r2SCAN gives fluorite-type AuIn₂ (remark: without LO-TO splitting) a highest zone-center phonon of 118 cm⁻¹.
SevenNet-l3i5 (machine-learned potential) predicts that tetragonal Ba₂CuO₂F₂ (I4/mmm) has a lowest optical phonon at the zone centre (negative if imaginary) of 81.65 cm⁻¹.
PET-OMat-S (machine-learned potential) predicts that orthorhombic La₂TaNb₃Ru₄ (C222) has a shear modulus (Hill average) of 34.94 GPa, a Young's modulus (Hill average) of 95.97 GPa, a Poisson's ratio (Hill average) of 0.374, a longitudinal speed of sound in a polycrystal of 4.399 km/s, a transverse speed of sound in a polycrystal of 1.976 km/s and an elastic Debye temperature of 239.8 K.
PBEsol predicts that monoclinic Al₃GaS₄Se₂ (Cm) has a calculated band gap of 2.44 eV.
PET-OMat-S (machine-learned potential) predicts that orthorhombic MgCdAs₄ (F222) ((1,1) superlattice) has a shear modulus (Hill average) of 14.90 GPa, a Young's modulus (Hill average) of 38.90 GPa, a highest zone-centre vibration of the computed cell of 246.7 cm⁻¹, a Poisson's ratio (Hill average) of 0.305, a longitudinal speed of sound in a polycrystal of 3.367 km/s and a transverse speed of sound in a polycrystal of 1.782 km/s.
r2SCAN+D3(BJ) predicts that orthorhombic GaBNAs (Amm2) has a hole mass (harmonic mean over directions) of 0.304 m_e.
r2SCAN gives RbLi2As (R-3m) a hole mass (harmonic mean over directions) of 0.405 m_e.
r2SCAN+rVV10 predicts that trigonal Sn₃Ge₂S₁₀ (P3̄m1) ((0001)-plane biaxial strain: -2.4%) has a lattice constant a of 3.479 Å, a lattice constant c of 30.17 Å, a density of 4.316 g/cm³, a mean distance to the nearest neighbour of 2.485 Å, a shortest distance from S to its first shell of neighbours of 2.428 Å and a longest distance from S to its first shell of neighbours of 2.523 Å.